Simulation summary

B₅N₃P₂ [Cm] | GFN1-xTB (tight binding) (remark: doubtful) | near-Fermi-level density of states (DOS, window half-width ≈ 0.4 eV): 0.126 states/eV per atom
Sc₄TiVNi₆ [C2/m], P = 10 GPa | BEEF-vdW | near-Fermi-level density of states (DOS, window half-width ≈ 0.4 eV): 0.985 states/eV per atom
TiTeS₂ [Pmn2₁] | rVV10 | near-Fermi-level density of states (DOS, window half-width ≈ 0.4 eV): 0.247 states/eV per atom | highest Gamma-point phonon wavenumber of the calculated cell: 341.8 cm-1 | formation energy referenced to the P21/m phases of TiS₃ and TiTe₃: -14.30 meV atom⁻¹
SrSnAs [P2₁/m] | HSE06 | near-Fermi-level density of states (DOS, window half-width ≈ 0.4 eV): 0.324 states/eV per atom